K2Pt(NO2)4Cl2 [P21/c] by r2SCAN shifted to the HSE06 gap -> long-wavelength refractive index 1.85, high-frequency relative permittivity 3.44, refractive index at 589 nm 1.94, birefringence Δn at long wavelengths 0.182, birefringence at 589 nm 0.195, Abbe's number 12; vs measured: K2Pt(NO2)4Cl2 (phase not stated): refractive index 1.756 (single crystal, middle principal value, isomer with Cl trans to NO2)
rubidium copper niobium chloride RbCuNb₃Cl₉ [P1̄] by r2SCAN shifted to the HSE06 gap -> long-wavelength refractive index 2.54, high-frequency relative permittivity 6.46, refractive index at 589 nm 1.63, birefringence Δn at long wavelengths 0.031, birefringence at 589 nm 0.173, direct absorption onset at α = 1 μm⁻¹ 1.61 eV
Na5IBr4 [I4/mmm] by r2SCAN shifted to the HSE06 gap + SOC -> long-wavelength refractive index 1.72, high-frequency relative permittivity 2.97, refractive index at 589 nm 1.76, birefringence Δn at long wavelengths 0.002, birefringence at 589 nm 0.002, Abbe's number 32
nickel iron chromium oxide NiFeCrO₄ [P2₁] by r2SCAN+U shifted to the HSE06 gap -> long-wavelength refractive index 2.17, high-frequency relative permittivity 4.73, refractive index at 589 nm 2.26, birefringence Δn at long wavelengths 0.013, birefringence at 589 nm 0.021, Abbe's number 16
Ag6Au2Se3S [C2] by r2SCAN shifted to the HSE06 gap -> long-wavelength refractive index 3.31, high-frequency relative permittivity 11.0, refractive index at 589 nm 3.37, birefringence Δn at long wavelengths 0.024, birefringence at 589 nm 0.079, direct absorption onset at α = 1 μm⁻¹ 1.07 eV
BaTiO3 [P21/m] by r2SCAN shifted to the HSE06 gap -> long-wavelength refractive index 1.80, high-frequency relative permittivity 3.25, refractive index at 589 nm 1.84, birefringence Δn at long wavelengths 0.085, birefringence at 589 nm 0.091, Abbe's number 36; vs measured: BaTiO3 (P4mm): electronic permittivity 5.4, size of the birefringence 0.064 (single crystal, at 600 nm); BaTiO3 (perovskite): refractive index 2.4 (single crystal, n0)
NiO₆Pb₂Te [Fm3̄m] by r2SCAN+U shifted to the HSE06 gap -> long-wavelength refractive index 2.29, high-frequency relative permittivity 5.24, refractive index at 589 nm 2.36, Abbe's number 25, direct absorption onset at α = 1 μm⁻¹ 4.29 eV, calculated absorption onset energy minus bandgap 0.80 eV
sodium lithium protactinium selenide Na₂LiPaSe₄ [P2/m] by r2SCAN+rVV10 shifted to the HSE06 gap -> long-wavelength refractive index 2.42, high-frequency relative permittivity 5.85, refractive index at 589 nm 2.68, birefringence Δn at long wavelengths 0.271, birefringence at 589 nm 0.372, direct absorption onset at α = 1 μm⁻¹ 2.44 eV
C17H14O6S [P-1] by r2SCAN+rVV10 shifted to the HSE06 gap -> long-wavelength refractive index 1.79, high-frequency relative permittivity 3.22, refractive index at 589 nm 1.86, birefringence Δn at long wavelengths 0.375, birefringence at 589 nm 0.444, Abbe's number 16
Cs4HI2Br [P2/m] by r2SCAN+rVV10 shifted to the HSE06 gap -> long-wavelength refractive index 1.67, high-frequency relative permittivity 2.80, refractive index at 589 nm 1.71, birefringence Δn at long wavelengths 0.009, birefringence at 589 nm 0.010, Abbe's number 26
intermetallic NaSrBi [P6̄2m] by r2SCAN+rVV10 shifted to the HSE06 gap -> long-wavelength refractive index 3.16, high-frequency relative permittivity 9.98, refractive index at 589 nm 4.16, birefringence Δn at long wavelengths 0.006, birefringence at 589 nm 0.770, direct absorption onset at α = 1 μm⁻¹ 0.99 eV
At₆Cs₂KSc [Fm3̄m] by r2SCAN+rVV10 shifted to the HSE06 gap -> long-wavelength refractive index 1.99, high-frequency relative permittivity 3.94, refractive index at 589 nm 2.09, Abbe's number 11, direct absorption onset at α = 1 μm⁻¹ 3.29 eV, calculated absorption onset energy minus bandgap 0.19 eV
C₁₆H₁₂O₅ [P1̄] by r2SCAN+rVV10 shifted to the HSE06 gap -> long-wavelength refractive index 1.95, high-frequency relative permittivity 3.80, refractive index at 589 nm 2.11, birefringence Δn at long wavelengths 0.612, birefringence at 589 nm 0.826, direct absorption onset at α = 1 μm⁻¹ 2.66 eV
Ag₂Cl₄F₂Os [C2/m] by r2SCAN+rVV10 shifted to the HSE06 gap -> long-wavelength refractive index 2.00, high-frequency relative permittivity 4.00, refractive index at 589 nm 2.10, birefringence Δn at long wavelengths 0.371, birefringence at 589 nm 0.426, direct absorption onset at α = 1 μm⁻¹ 2.75 eV
CaAc2CoO6 [P21/c] by r2SCAN+U shifted to the HSE06 gap -> long-wavelength refractive index 2.23, high-frequency relative permittivity 4.98, refractive index at 589 nm 2.33, birefringence Δn at long wavelengths 0.025, birefringence at 589 nm 0.033, Abbe's number 14
NaLiPbSe2 [C2/m] by r2SCAN+rVV10 shifted to the HSE06 gap -> long-wavelength refractive index 2.58, high-frequency relative permittivity 6.64, refractive index at 589 nm 2.90, birefringence Δn at long wavelengths 0.161, birefringence at 589 nm 0.248, direct absorption onset at α = 1 μm⁻¹ 2.32 eV